DFT results

| Formula | Symmetry | Method | net spin moment [μB per atom] |
|---|---|---|---|
| Ba3CuO9Ru2 | C2/m, #12 | r²SCAN+U | 0.00 |